formula; space group; case; method; result
cubic TiS2; Fd-3m; Cu substituting for Ti, 12.5% Cu; DFT-PBEsol; "cell parameter a 9.601 Å; average of the 6 shortest interatomic distances from the doping site 2.376 Å; ΔV_atom/V_atom -0.499 %"
monoclinic Rb₂TaF₂Br₄; C2/m; -; DFT (r2SCAN); "cell parameter a 9.549 Å; cell length b 10.59 Å; c-axis lattice parameter 7.019 Å; density 4.359 g/cm³; mean nearest-neighbour distance 2.492 Å; lattice angle β of the conventional cell 130.4 degrees"
rhombohedral BaOsF₆; R3̄; -; AM05; largest local spin magnetic moment μ_spin 1.425 μ_B
BaCrO4; Cmcm; (001) surface, 15.9 Å film; DFT (r2SCAN); ionization potential (IP) 7.15 eV